{"formula": "orthorhombic Ca6Pt5Au", "sg": "No. 71", "case": "(001)-oriented surface, 7.3 Å film", "xc": "r2SCAN", "remark": "doubtful", "density of electronic states g(E) within roughly 0.2 eV on either side of the Fermi level [states/eV per atom]": 0.259}
{"formula": "rhombohedral IrPt3Sb8", "sg": "No. 148", "case": "(0001)-oriented surface, 11.2 Å film", "xc": "r²SCAN+rVV10+SOC", "remark": "doubtful", "density of electronic states g(E) within roughly 0.2 eV on either side of the Fermi level [states/eV per atom]": 0.418}